Formula, System, Method, Remark, Vertical level above valence band of 4H-SiC (charge +1 to 0) [eV], Relaxation energy after the vertical transition (charge +1 to 0) [eV], Vertical level above valence band of 4H-SiC (charge 0 to +1) [eV], Relaxation energy after the vertical transition (charge 0 to +1) [eV], Mass-weighted displacement ΔQ between the charge states (+1/0) [amu^½ Å]
Si on C's site near the interface of nitrided SiO2 on 4H-SiC(11-20), "6.8 Å into the 4H-SiC from interface 2, at a site bonded to 4 Si", HSE06, one site in one model; this method missed its lab check, 0.69, 0.39, -0.03, 0.33, 1.1